Ag2ZrCl6 (R-3), -2% biaxial strain parallel to (0001) / HSE06+D3(BJ) / calculated VBM–CBM gap 4.00 eV
RuCuGa2 (P4/mmm) / RPA@r²SCAN / formation enthalpy -0.23 eV per atom
RhPt2Pd (P4/mmm) / r²SCAN+SOC / mean density of states in a window of roughly ±0.2 eV centred on EF 1.668 states/eV per atom
Zr4PtCu (P4/mmm) / DFT-HSE06 / calculated VBM–CBM gap 0.00 eV
WAs2 (C2/m), -1.2% biaxial strain parallel to (010) / v2-sregTM / mean density of states in a window of roughly ±0.2 eV centred on EF 0.388 states/eV per atom
CsNa2SbSe4 (I-42m) / PET-OMat-S (machine-learned potential) / K0 16 GPa
ordered V3Sn0.5Ge0.5 (Pm-3) / DFT-PBEsol / mean density of states in a window of roughly ±0.4 eV centred on EF 1.297 states/eV per atom / VRH shear modulus G 47.90 GPa / polycrystalline Young's modulus (Hill) 132.4 GPa / highest phonon frequency at q = 0 for the cell used in the calculation 278.4 cm-1 / alloy formation enthalpy from the Pm-3n parent compounds V3Sn and V3Ge 14.66 meV per atom / Poisson's ratio (Voigt–Reuss–Hill average) 0.382
TiVSn2O8 (Immm) / DFT-HSE06 / maximum atom-resolved spin moment 1.000 μB